r²SCAN+rVV10 run on SrCoAsO6 (P312) finished: formation energy from the elements = -1.74 eV atom⁻¹
PET-MAD-S 1.6 (machine-learned potential) run on MgNb2Rh3 (P4/mmm) finished: formation energy from the elements = -0.49 eV atom⁻¹
r2SCAN run on MgTiCuIn (P4mm) finished: formation energy from the elements = -0.13 eV atom⁻¹
PET-OMat-S+D3(BJ) (machine-learned potential) run on SrYAgSSe2 (Cmcm) finished: formation energy from the elements = -1.63 eV atom⁻¹
PBEsol run on Ga4Al3P3Sb4 (R3m) finished: formation energy from the elements = -0.19 eV atom⁻¹
HSE06 run on BaPbSrCaTe4 (P2/m) finished: formation energy from the elements = -1.53 eV atom⁻¹
vdW-DF2 run on La6SbBi3As2 (C2) (remark: doubtful: it includes the strain energy of another functional's geometry) finished: formation energy from the elements = -1.18 eV atom⁻¹
PBEsol run on MgZn7S4Se4 (P3m1) finished: formation energy from the elements = -0.81 eV atom⁻¹
HSE06 run on LiAg3Lu4Te8 (P-3m1) finished: formation energy from the elements = -1.15 eV atom⁻¹
PET-MAD-S 1.6 (machine-learned potential) run on Ti2NbSi2 (P4/mbm) finished: formation energy from the elements = -0.81 eV atom⁻¹
r²SCAN+SOC run on Mo6Ag (Fmmm) (remark: doubtful: it includes the strain energy of another functional's geometry) finished: formation energy from the elements = 0.15 eV atom⁻¹
PET-OMat-S+D3(BJ) (machine-learned potential) run on Y6ScInN8 (P2/m) finished: formation energy from the elements = -1.69 eV atom⁻¹
HSE06 run on RbSn2Br5 (I4/mcm) finished: formation energy from the elements = -1.15 eV atom⁻¹
rVV10 run on VPtSSe3 (Cm), freestanding sheet, 1 layer thick finished: formation energy from the elements = -0.40 eV atom⁻¹
PET-OMAD-S (machine-learned potential) run on NaLiTe (P4/nmm) finished: formation energy from the elements = -0.99 eV atom⁻¹
PBEsol run on Au3Al3SeS5 (Cm) finished: formation energy from the elements = -0.70 eV atom⁻¹
r2SCAN run on Zr3Ti5Co2Ag6 (I4mm) finished: formation energy from the elements = -0.05 eV atom⁻¹
r²SCAN+D3(BJ) run on BiInSb2Se6 (Cm) finished: formation energy from the elements = -0.41 eV atom⁻¹
PBEsol run on HfTiPd (Pnma) finished: formation energy from the elements = -0.40 eV atom⁻¹
rVV10 run on NbVO5 (Pmn21) finished: formation energy from the elements = -2.62 eV atom⁻¹
r²SCAN+SOC run on Ba2Sr8Mg (C2/m) (remark: doubtful: it includes the strain energy of another functional's geometry) finished: formation energy from the elements = 0.03 eV atom⁻¹
rVV10 run on Mo4ReS9Te (Cm) finished: formation energy from the elements = -0.75 eV atom⁻¹
LDA run on La2RhPtP2 (P-6m2) (remark: doubtful: it includes the strain energy of another functional's geometry) finished: formation energy from the elements = -1.34 eV atom⁻¹
PET-MAD-S 1.6 (machine-learned potential) run on RbHg2InTe4 (I222) finished: formation energy from the elements = -0.56 eV atom⁻¹
N12 run on LiBa2AgP2 (P-6m2) (remark: doubtful: it includes the strain energy of another functional's geometry) finished: formation energy from the elements = -0.70 eV atom⁻¹
vdW-DF3-opt2 run on Mg7Pt2Au2 (Imm2) (remark: doubtful: it includes the strain energy of another functional's geometry) finished: formation energy from the elements = -0.62 eV atom⁻¹
PBEsol run on Sr3Pd6Sn3AsP2 (Fmm2) finished: formation energy from the elements = -0.78 eV atom⁻¹
SevenNet-l3i5 (machine-learned potential) run on Bi3AsSe3O4 (Amm2) finished: formation energy from the elements = -0.77 eV atom⁻¹
PBEsol run on Cs2LiSb (Cmcm) finished: formation energy from the elements = -0.49 eV atom⁻¹
PET-OMat-S (machine-learned potential) run on Pt4Cu (R-3m) finished: formation energy from the elements = -0.07 eV atom⁻¹
r2SCAN run on NbRu3Ni2Al4 (Amm2) finished: formation energy from the elements = -0.65 eV atom⁻¹
PBEsol run on Tl4InBr5 (I4/m) finished: formation energy from the elements = -0.84 eV atom⁻¹